Calculated properties

bare Pt(111), ordered monolayer of the carboxylic acid C7H5F9O2 (R-COOH → RCOO* + ½ H2, R = 1H,1H,2H,2H-perfluorohexyl); r2SCAN+rVV10 on rev-vdW-DF2 geometries (remark: this kind of calculation missed its lab check); grafting density σ with minimum energy per molecule (σ = 2.5, 3 or 3.75): 2.50 molecules/nm²
pristine Cu(100), ordered monolayer of the alcohol C10H5F17O (R-OH → RO* + ½ H2, R = 1H,1H,2H,2H-perfluorodecyl); r2SCAN+rVV10 on rev-vdW-DF2 geometries (remark: this kind of calculation missed its lab check); grafting density σ with minimum energy per molecule (σ = 2.25, 2.63 or 3.16): 2.63 molecules/nm²
pristine Au(111), ordered monolayer of the carboxylic acid C13H23F3O2 (R-COOH → RCOO* + ½ H2, R = 12,12,12-trifluorododecyl); optB88-vdW on rev-vdW-DF2 geometries (remark: this kind of calculation missed its lab check; without the herringbone reconstruction); grafting density σ with minimum energy per molecule (σ = 3.43, 3.92 or 4.58): 4.58 molecules/nm²